DFT results

* triclinic Ga2RbKF6 (P1, triclinic): DFT (PBEsol) mean atomic volume 18.2 Å3/atom
* TaMo2Pt (P42/mmc): DFT (r2SCAN) mean atomic volume 16.1 Å3/atom